PdNi3Si4 (Pm) by PBE → bulk modulus 162 GPa
delafossite PdCoO2 (#166), Fe-on-Co substitution (FeCo), on 1 of 7 sublattice sites by LDA → density of states within about 0.4 eV of the Fermi level 0.507 states/eV per atom, spin polarisation near the Fermi level -19.22 %, net spin moment of the cell 0.679 μB, largest spin moment on one atom 0.965 μB
In3Ga2P3As2 (#8), Sn-on-In substitution (SnIn) (site 2 of 3), on 1 of 9 sublattice sites by MACE-MPA-0 (machine-learned potential) → substitution energy 0.66 eV
MgCdZn2Te4 (#8), (010) slab, 4.4 Å thick film by PBE0@PBE → calculated smallest direct gap 3.836 eV